{"compound": "H-covered InN(0001)", "system": "reaction GeH4(g) + H* → GeH3* + H2(g) (exchange with a surface group; the molecule's H atom bonds to the surface group's H atom, and the rest of the molecule stays on the surface) at a surface In atom, H on three top atoms in four, 1.30 nm² cell", "method": "r2SCAN+rVV10", "Bader charge on the reacting In atom in the transition state [e]": 1.43, "Bader charge on the reacting Ge atom in the transition state [e]": 0.91}